{"compound": "otherwise clean In0.5Ga0.5As(110)", "system": "reaction H* + H* → H2(g) (recombinative desorption) at two bonded surface atoms (Ga-H and As-H), 1.46 nm² cell", "method": "transition-state theory on r2SCAN+rVV10", "remark": "this method missed its lab check on barriers; a higher saddle may lie on the way; one random arrangement of the alloy", "log10[k(400 °C)/s⁻¹]": 3.8, "log10[k(550 °C)/s⁻¹]": 5.5, "log10[k(700 °C)/s⁻¹]": 6.7}
{"compound": "NH₂/NH-terminated β-Si₃N₄(0001) (6.0 and 6.0 nm⁻², respectively)", "system": "reaction N-Zr(NMe2)3* + N2H4 → N-Zr(NMe2)2(NHNH2)* + HNMe2 (co-reactant's ligand exchange; following N-H* + Zr(NMe2)4 → N-Zr(NMe2)3* + HNMe2; the grafted Zr is bonded to one NH and one NH2 of the surface), in-plane supercell area of 1.50 nm²", "method": "transition-state theory on rev-vdW-DF2//r2SCAN+rVV10", "remark": "r2SCAN+rVV10 missed its lab check on barriers", "log10(k/s⁻¹) from the adsorbed state at 100 °C": 1.1, "log10(k/s⁻¹) from the adsorbed state at 200 °C": 3.6, "log10(k/s⁻¹) from the adsorbed state at 300 °C": 5.3, "log10(k/s⁻¹) from the adsorbed state at 400 °C": 6.4}
{"compound": "non-crystalline Si₂N₂O with functional groups at areal densities of 1.7 nm⁻² (NH₂), 3.4 nm⁻² (OH) and 3.4 nm⁻² (NH)", "system": "etch step (*NH)2(*O)Si(OH) + HF(g) + H2O(g) → (*NH)(*O)SiF(OH) + *NH2 + H2O(g) (HF breaking the Si-N back bond, with H2O as the proton's relay), Si site with initial bond lengths Si-O 1.62, 1.66 Å and Si-N 1.70, 1.73 Å, breaking the 1.73 Å bond, 1.18 nm² cell", "method": "transition-state theory on RPBE//r2SCAN+rVV10", "remark": "r2SCAN+rVV10 missed its lab check on barriers; a higher saddle may lie on the way; its edge-sharing tetrahedra may be unusually reactive; one patch of a glass that a learned potential made; one site of one small amorphous model; the surface is metastable, as it has a lower form", "log10(k/s⁻¹) for barrier crossing from the adsorbed state at 25 °C": -16.3, "log10(k/s⁻¹) for barrier crossing from the adsorbed state at 250 °C": -4.8, "log10(k/s⁻¹) for barrier crossing from the adsorbed state at 600 °C": 1.3}
{"compound": "α-quartz SiO2(0001) with 9.7 geminal silanols per nm²", "system": "etch step (*O)2Si(OH)2 + HF(g) + NH3(g) → (*O)SiF(OH)2 + *OH + NH3(g) (HF breaking the Si-O back bond, with NH3 as the proton's relay), 1.44 nm² cell", "method": "transition-state theory on HSE06-D3(BJ)//r2SCAN+rVV10", "remark": "r2SCAN+rVV10 missed its lab check on barriers; a lower path may exist; the products lie above the transition state", "log10(k/s⁻¹) from the adsorbed state at 25 °C": -16.2, "log10(k/s⁻¹) from the adsorbed state at 250 °C": -3.8, "log10(k/s⁻¹) from the adsorbed state at 600 °C": 2.8}
{"compound": "otherwise H-passivated Ge(001)-2×1 surface", "system": "reaction GeCl3* + H* → GeCl2* + HCl(g) (elimination from an adsorbed fragment; the group's Cl leaves with the other site's H) at neighbouring atoms of two dimers in one row (Ge-GeCl3 and Ge-H), A = 2.56 nm² per surface cell", "method": "transition-state theory on RPBE//r2SCAN+rVV10", "remark": "not checked against measurements; its electronic state is in doubt; the products lie above the transition state", "log10[k(300 °C)/s⁻¹]": -0.8, "log10[k(400 °C)/s⁻¹]": 1.5, "log10[k(500 °C)/s⁻¹]": 3.1}
{"compound": "TiN(111), with a full layer of NH in the places of the next N", "system": "reaction N-TiCl3* + N2H4 → N-TiCl2(NHNH2)* + HCl (co-reactant's ligand exchange; following N-H* + TiCl4 → N-TiCl3* + HCl; the grafted Ti is bonded to one N and two NH of the surface), 0.93 nm² cell", "method": "transition-state theory on rev-vdW-DF2//r2SCAN+rVV10", "remark": "r2SCAN+rVV10 missed its lab check on barriers; the products lie above the transition state", "log10(k/s⁻¹) from the adsorbed state at 400 °C": 2.7}
{"compound": "clean GaN(11-20) surface", "system": "reaction B(C2H5)3(g) → B(C2H5)2* + C2H5* (dissociative adsorption; B(C2H5)2 goes to the N atom and C2H5 to the Ga atom) at two bonded surface atoms (bare Ga and bare N), in-plane supercell area of 1.14 nm²", "method": "transition-state theory on rev-vdW-DF2//r2SCAN+rVV10", "remark": "r2SCAN+rVV10 missed its lab check on barriers", "log10(k/s⁻¹) from the adsorbed state at 700 °C": 10.8, "log10(k/s⁻¹) from the adsorbed state at 900 °C": 11.2, "log10(k/s⁻¹) from the adsorbed state at 1100 °C": 11.5}
{"compound": "hydrogen-covered AlN(0001)", "system": "reaction AlCH3(g) + H* → AlH(CH3)* (insertion in a surface bond) at a surface Al atom, H on 3 of every 4 surface atoms, 1.00 nm² slab cell", "method": "transition-state theory on r2SCAN+rVV10", "remark": "not checked against measurements", "log10(k/s⁻¹) from the adsorbed state at 1100 °C": 8.0, "log10(k/s⁻¹) from the adsorbed state at 1350 °C": 8.8, "log10(k/s⁻¹) from the adsorbed state at 1600 °C": 9.4}
{"compound": "clean Si0.5Ge0.5(001)-2×1, strained to the lattice of Si (−2.0%)", "system": "reaction N (adatom) + Si (top layer) → N (top layer) + Si (adatom) (an adatom's exchange into the top layer), 2.36 nm² cell", "method": "transition-state theory on HSE06-D3(BJ)//r2SCAN+rVV10", "remark": "not checked against measurements; a bare dimer is flat rather than buckled in some state; may be too high, as neighbouring dimers tilt alike at a saddle; one random arrangement of the alloy", "common logarithm of the rate constant in s⁻¹ for going from an intermediate over the barrier at 400 °C": 4.0, "common logarithm of the rate constant in s⁻¹ for going from an intermediate over the barrier at 600 °C": 6.1, "common logarithm of the rate constant in s⁻¹ for going from an intermediate over the barrier at 800 °C": 7.5, "common logarithm of the rate constant in s⁻¹ for going from an intermediate over the barrier at 1000 °C": 8.4}
{"compound": "otherwise chlorine-terminated Si(001)-2×1 surface", "system": "reaction F* + H* → HF(g) (recombinative desorption) at the two atoms of one dimer (Si-F and Ge-H), in-plane supercell area of 2.36 nm²", "method": "transition-state theory on HSE06-D3(BJ)//r2SCAN+rVV10", "remark": "r2SCAN+rVV10 missed its lab check on barriers; the products lie above the transition state", "lg(k/s⁻¹) for passage through the transition state at 400 °C": -4.8, "lg(k/s⁻¹) for passage through the transition state at 600 °C": -0.7, "lg(k/s⁻¹) for passage through the transition state at 800 °C": 2.0, "lg(k/s⁻¹) for passage through the transition state at 1000 °C": 3.7}
{"compound": "otherwise uncovered (10-10) surface of InN", "system": "reaction In(CH3)2* + H* → InCH3* + CH4(g) (elimination from an adsorbed fragment; the group's CH3 leaves with the other site's H) at two bonded surface atoms (In-H and N-In(CH3)2), A = 1.61 nm² per surface cell", "method": "transition-state theory on rev-vdW-DF2//r2SCAN+rVV10", "remark": "not checked against measurements; a lower path may exist; the surface rearranged as it relaxed", "log10[k(400 °C)/s⁻¹], starting from the first state of the path": 3.3, "log10[k(550 °C)/s⁻¹], starting from the first state of the path": 5.2, "log10[k(700 °C)/s⁻¹], starting from the first state of the path": 6.5}
{"compound": "hydroxylated monoclinic HfO₂(-111) with 2.3 terminal and 2.3 bridging OH/nm²", "system": "reaction O-H* + WCl5 → O-WCl4* + HCl (first ligand exchange), A = 1.31 nm² per surface cell", "method": "transition-state theory on r2SCAN+rVV10", "remark": "this method missed its lab check on barriers; a higher saddle may lie on the way; other bonds change too", "log10(k/s⁻¹) from the adsorbed state at 100 °C": -4.9, "log10(k/s⁻¹) from the adsorbed state at 200 °C": -1.0, "log10(k/s⁻¹) from the adsorbed state at 300 °C": 1.5, "log10(k/s⁻¹) from the adsorbed state at 400 °C": 3.3}
{"compound": "otherwise clean Si(001)-2×1", "system": "reaction CH3* → CH2* + H* (decomposition of an adsorbed fragment; the group's H moves to a surface Si atom that is bonded to its site, and its C atom bonds to a surface Si atom that is bonded to its site) at neighbouring atoms of two dimers in one row (Si-CH3 and Si-H), in-plane supercell area of 2.36 nm²", "method": "transition-state theory on rev-vdW-DF2//r2SCAN+rVV10", "remark": "r2SCAN+rVV10 missed its lab check on barriers; a state with two lone dangling bonds may have a lower, spin-polarized form", "lg(k/s⁻¹) for passage through the transition state at 400 °C": 1.0, "lg(k/s⁻¹) for passage through the transition state at 600 °C": 3.7, "lg(k/s⁻¹) for passage through the transition state at 800 °C": 5.4, "lg(k/s⁻¹) for passage through the transition state at 1000 °C": 6.6}
{"compound": "clean InSb(110) surface", "system": "reaction PH2C(CH3)3(g) → PHC(CH3)3* + H* (dissociative adsorption; PHC(CH3)3 goes to the In atom and H to the Sb atom) at two bonded surface atoms (bare In and bare Sb), A = 1.80 nm² per surface cell", "method": "transition-state theory on r2SCAN+rVV10", "remark": "this method missed its lab check on barriers", "log10(k/s⁻¹) from the adsorbed state at 300 °C": -0.3, "log10(k/s⁻¹) from the adsorbed state at 400 °C": 1.6, "log10(k/s⁻¹) from the adsorbed state at 500 °C": 3.1}
{"compound": "bare monoclinic WO₃(001)", "system": "reaction WF6 → WF5* + F* (dissociative adsorption), A = 1.08 nm² per surface cell", "method": "transition-state theory on rev-vdW-DF2//r2SCAN+rVV10", "remark": "r2SCAN+rVV10 missed its lab check on barriers", "log10(k/s⁻¹) from the adsorbed state at 300 °C": 6.1, "log10(k/s⁻¹) from the adsorbed state at 400 °C": 6.9}
{"compound": "Al₀.₅Ga₀.₅N(0001) otherwise covered with H", "system": "reaction CH3* + H* → CH4(g) (recombinative desorption) at two neighbouring top atoms (Ga-CH3 and Ga-H), θ(H) = 3/4 of atop sites, 1.02 nm² surface cell", "method": "transition-state theory on r2SCAN+rVV10", "remark": "this method missed its lab check on barriers; one random arrangement of the alloy", "lg(k/s⁻¹) for passage through the transition state at 700 °C": 0.8, "lg(k/s⁻¹) for passage through the transition state at 900 °C": 2.9, "lg(k/s⁻¹) for passage through the transition state at 1100 °C": 4.4}
{"compound": "otherwise H-passivated Ge(001)-2×1 surface", "system": "reaction CH3* + H* → CH4(g) (recombinative desorption) at facing atoms of two dimer rows (Ge-CH3 and Sn-H), A = 2.56 nm² per surface cell", "method": "transition-state theory on RPBE//r2SCAN+rVV10", "remark": "r2SCAN+rVV10 missed its lab check on barriers", "log10[k(300 °C)/s⁻¹]": -3.7, "log10[k(400 °C)/s⁻¹]": -1.2, "log10[k(500 °C)/s⁻¹]": 0.7}
{"compound": "chlorinated α-Al₂O₃(0001) with 5.1 terminal Cl and 5.1 bridging OH per nm²", "system": "reaction O-H* + SiCl4 → O-SiCl3* + HCl (first ligand exchange), in-plane supercell area of 1.37 nm²", "method": "transition-state theory on rev-vdW-DF2//r2SCAN+rVV10", "remark": "r2SCAN+rVV10 missed its lab check on barriers", "log10(k/s⁻¹) from the adsorbed state at 300 °C": -13.6, "log10(k/s⁻¹) from the adsorbed state at 400 °C": -10.0}
{"compound": "otherwise clean GaAs(001)-c(4×4)α", "system": "reaction C2H5* + H* → C2H6(g) (recombinative desorption) at the two atoms of one dimer (Ga-C2H5 and As-H), the dimer is the middle one of its block, 1.28 nm² cell", "method": "transition-state theory on RPBE//r2SCAN+rVV10", "remark": "r2SCAN+rVV10 missed its lab check on barriers; the surface rearranged as it relaxed", "log10[k(400 °C)/s⁻¹]": 2.9, "log10[k(550 °C)/s⁻¹]": 4.7, "log10[k(700 °C)/s⁻¹]": 6.0}
{"compound": "clean MgO(100)", "system": "reaction AlMe3 → AlMe2* + Me* (dissociative adsorption), A = 1.41 nm² per surface cell", "method": "transition-state theory on rev-vdW-DF2//r2SCAN+rVV10", "remark": "r2SCAN+rVV10 missed its lab check on barriers", "log10(k/s⁻¹) from the adsorbed state at 100 °C": -13.4, "log10(k/s⁻¹) from the adsorbed state at 200 °C": -7.7, "log10(k/s⁻¹) from the adsorbed state at 300 °C": -4.0, "log10(k/s⁻¹) from the adsorbed state at 400 °C": -1.4}
{"compound": "bare Cu(110)", "system": "reaction H2O → OH* + H* (dissociative adsorption), 1.08 nm² cell", "method": "transition-state theory on r2SCAN+rVV10", "remark": "this method missed its lab check on barriers", "log10(k/s⁻¹) from the adsorbed state at 300 °C": 7.4, "log10(k/s⁻¹) from the adsorbed state at 400 °C": 8.1}
{"compound": "otherwise clean GaSb(110)", "system": "reaction Ga(C2H5)2* → GaC2H5* + H* + C2H4(g) (β-hydride elimination; the group's β H atom goes to a surface Ga atom that is three or more bonds from its site) at two bonded surface atoms (Ga-H and Sb-Ga(C2H5)2), 1.58 nm² cell", "method": "transition-state theory on r2SCAN+rVV10", "remark": "not checked against measurements; the products lie above the transition state", "log10[k(400 °C)/s⁻¹]": 3.6, "log10[k(550 °C)/s⁻¹]": 5.3, "log10[k(700 °C)/s⁻¹]": 6.5}
{"compound": "hydroxylated anatase TiO₂(001) surface with a terminal OH density of 4.7 nm⁻²", "system": "reaction O-H* + Si2Cl6 → O-Si(SiCl3)Cl2* + HCl (first ligand exchange; SiCl3 = trichlorosilyl), A = 1.28 nm² per surface cell", "method": "transition-state theory on ωB97M-V//r2SCAN+rVV10", "remark": "r2SCAN+rVV10 missed its lab check on barriers; other bonds change too; the saddle may be that of another motion", "common logarithm of the rate constant in s⁻¹ for going from an intermediate over the barrier at 300 °C": 8.6, "common logarithm of the rate constant in s⁻¹ for going from an intermediate over the barrier at 400 °C": 9.3}
{"compound": "bare Al(111)", "system": "reaction OMe* + H* → MeOH (ligand's removal by adsorbed hydrogen; following MeOH → OMe* + H*), 1.10 nm² cell", "method": "transition-state theory on RPBE//r2SCAN+rVV10", "remark": "not checked against measurements", "log10[k(100 °C)/s⁻¹]": 2.5, "log10[k(200 °C)/s⁻¹]": 4.9, "log10[k(300 °C)/s⁻¹]": 6.4, "log10[k(400 °C)/s⁻¹]": 7.5}